Calculated properties

r²SCAN+rVV10 gives CsPaI6 (space group R-3m) a ρ_calc of 4.90 g/cm3, a decomposition energy (negative if stable) of -21 meV atom⁻¹ and a cohesive energy of the solid of 3.27 eV per atom. r²SCAN+rVV10 predicts that SrPbAlGeO6 (space group F-43m) has a ρ_calc of 7.51 g/cm3, a cohesive energy of the solid of 5.29 eV per atom and a DOS at EF of 0.404 per eV per atom.